First-principles data

formula	symmetry	system	theory	remark	result
B3 AlAs	-	aluminum–arsenic divacancy, in its lowest form at each charge	DD-r²SCAN	not checked against measurements	ε(0/2-) − Ev 1.24 eV; pressure coefficient of ε(0/-2) − EV -80 meV/GPa; pressure coefficient of EC − ε(0/-2) 62 meV/GPa
amorphous indium-gallium oxide (3:1 In:Ga)	-	O atom (bonded to 2 In and 1 Ga at 1.88 to 2.12 Å), defect-free, quenched sample 3	r2SCAN meta-GGA	such values missed their lab check; a learned potential made the glass	¹⁷O quadrupolar coupling constant C_Q -3.96 MHz; EFG asymmetry parameter η 0.79
gas-phase dissociation GaCl3(thf) → GaCl2(thf) + Cl	-	thf: tetrahydrofuran	B2GP-PLYP-D3(BJ)//ωB97X-D3(BJ)	not checked against measurements	ΔE_diss(0 K) 4.51 eV
gaseous GaCl3(py)⁺	-	doublet, cation of: trichloro(pyridine)gallium	ωB97X-D3(BJ)	-	zero-point energy 2.623 eV
rhombohedral ZnInGaO4	R3m	substitutional niobium impurity at the zinc site, ordered model, charge +3, no free-carrier scattering, 1e20 defects/cm³, 300 K, relaxation-time approximation	r²SCAN + T-matrix and Boltzmann transport	this method missed its lab check on dopants that give free carriers; the defect's scattering is probably a little low; the real, disordered material conducts heat much less well	frequency at which the cumulative κL reaches 50% of its total 1.3 THz; phonon mean free path at 50% cumulative thermal conductivity 230 nm
hydrogenated amorphous silicon carbonitride (SiCN:H) with 39% H (modelled as Si36N22C28H54)	-	reaction Si-CH3 + HCl → Si-Cl + CH4 of one molecule with one Si-CH3 bond, at one 1.87 Å bond picked for a low transition state, with the attacked Si bonded to 1 N and 3 C, and the leaving C to 3 H and 1 Si at angles of 111°, 111° and 112° to the bond	r²SCAN+rVV10	this method missed its lab check on reaction energies; the glass is a bond-switching model	net reaction energy (zero at infinitely separated molecule and glass, byproduct evolved as free gas, exothermic negative) -1.32 eV
model 3 of the SiO2/Si(001) interface	-	Si atom (bonded to 4 O at 1.53 to 1.69 Å; 1.5 Å from the defect's centre; 4.0 Å into the amorphous SiO2 from the interface) at an O dangling bond (backed by one Si) (charge -1; 5.5 Å into the amorphous SiO2 from the interface) in a stack	PBEsol ΔSCF on HSE06 geometries	atoms' shifts narrowly missed their lab check; one small model of the interface; the frozen core made Si's shifts 12% too large in test molecules	Si 2p binding energy shift with respect to the same atom without the defect -2.59 eV; Si 2p ΔBE, initial-state part (with defect minus without, same atom) -2.50 eV; core-hole screening contribution to the Si 2p shift with respect to the same atom in the absence of the defect -0.09 eV
the gas-phase dissociative ionization e⁻ + TiCl(NH2) → TiCl⁺ + NH2 + 2 e⁻	-	-	ωB97M-V//ωB97X-D3(BJ)	not checked against measurements	thermochemical threshold at 0 K 10.94 eV